Within rev-vdW-DF2, CH3CHI adsorbed on Ru(0001) precovered with 5.9 CH3 per nm² (1.02 nm² cell) (remark: this method missed its lab check on clean surfaces; an adsorbed state may be short-lived) is found to have an E$_f$ [CH$_4$(g)/HI(g)/H$_2$(g) reference] of 1.12 eV and a weakening of adsorption relative to the clean surface (positive if weaker) of -0.76 eV.